DFT results

When MoPdNi₂Ge₂ in P4mm, No. 99 (shear strain of +1.8% between the [110] and [001] directions) is calculated with r2SCAN, the density of electronic states g(E) within roughly 0.2 eV on either side of the Fermi level is 0.801 states/eV per atom, the strain energy per atom is 0.826 meV atom⁻¹ and the τ is 1.087 GPa. We ran PBEsol on La2AlO2 in I4/mmm and found that its atomic volume is 22.3 Å³/atom. We ran PET-OMat-S (machine-learned potential) on NiIn5 in I4/mcm (-1.5% biaxial strain in the (001) plane) and found that its strain energy per atom is 2.060 meV atom⁻¹ and its average of the two in-plane principal stresses (tension taken as positive) is -0.968 GPa. We ran MACE-MPA-0 (machine-learned potential) on V5ReRu4 in P4/mmm and found that its GH is 72.28 GPa, its VRH-averaged elastic modulus E is 196.4 GPa, its elastic stiffness constant C11 is 293.7 GPa, its elastic stiffness constant C12 is 212.2 GPa, its elastic stiffness constant C13 is 198.1 GPa and its elastic stiffness constant C33 is 285.4 GPa.